Within ωB97M-V//r²SCAN+rVV10, the reaction O-Hf(NMe2)3* + H2O → O-Hf(NMe2)2(OH)* + HNMe2 (co-reactant's ligand exchange; following O-H* + Hf(NMe2)4 → O-Hf(NMe2)3* + HNMe2; the grafted Hf is bonded to two O and one OH of the surface) on hydroxylated HfO2 (monoclinic) (001), 7.6 bridging OH/nm^2 (1.06 nm² cell) (remark: r2SCAN+rVV10 missed its lab check on barriers; the path ends above the lowest product, and the step's own rise may be far lower) is found to have an overall energy barrier including desorption (largest rise from any state to a later one) of 1.08 eV.